r2SCAN+rVV10 predicts that the band of the antisymmetric C-H stretch of CH3 bonded to Si (6 modes per cell) at the reacting site before the step O-SiMe3* + WF6 → O-WF5* + SiMe3F (earlier: SiMe3(NMe2) binds at O-H and loses NMe2 as HNMe2) on α-cristobalite SiO2(101) surface with 4.9 single silanol groups per nm² (1.6 nm² cell) has an average length of the stretching bonds of 1.095 Å and a Cartesian harmonic force constant k coupling the two atoms along their bond of 30.0 eV/Å².